| Compound | Symmetry | Functional | Result |
|---|---|---|---|
| Si6B15N14 | P-3 | hybrid DFT (HSE06) | calculated minimum vertical gap between the valence and conduction bands 0.97 eV |
| La3CuS5 | Pnma | hybrid DFT (HSE06) | calculated minimum vertical gap between the valence and conduction bands 1.84 eV; calculated SOC-corrected band gap 1.84 eV |
| TlTi2(PO4)3 | R-3c | hybrid DFT (HSE06) | calculated minimum vertical gap between the valence and conduction bands 4.14 eV; theoretical density 4.10 g/cc; energy relative to competing phases -20 meV atom⁻¹ |
| NbRuSb half-Heusler | - | hybrid DFT (HSE06) | calculated minimum vertical gap between the valence and conduction bands 2.32 eV; calculated SOC-corrected band gap 1.00 eV |
| BiSeS | Cmc21 | hybrid DFT (HSE06) | calculated minimum vertical gap between the valence and conduction bands 1.48 eV |
| K3SbO | P1 | hybrid DFT (HSE06) | calculated minimum vertical gap between the valence and conduction bands 1.67 eV |
| Cs2K4SeS2 | P-3m1 | hybrid DFT (HSE06) | calculated minimum vertical gap between the valence and conduction bands 3.08 eV; calculated SOC-corrected band gap 2.95 eV; theoretical density 2.66 g/cc; energy relative to competing phases 20 meV atom⁻¹ |
| Sr2MgO2F2 | I4/mmm | DFT (r2SCAN) | calculated minimum vertical gap between the valence and conduction bands 3.29 eV |
| HfZrO4 | I-4m2 | hybrid DFT (HSE06) | calculated minimum vertical gap between the valence and conduction bands 5.94 eV |
| NaLi2SF | I4/mcm | hybrid DFT (HSE06) | calculated minimum vertical gap between the valence and conduction bands 4.90 eV |
| CdAl2Te4 | Pmn21 | hybrid DFT (HSE06) | calculated minimum vertical gap between the valence and conduction bands 2.12 eV |
| Ga4SnO8 | C2/m | hybrid DFT (HSE06) | calculated minimum vertical gap between the valence and conduction bands 4.10 eV; theoretical density 5.81 g/cc; energy relative to competing phases 2 meV atom⁻¹ |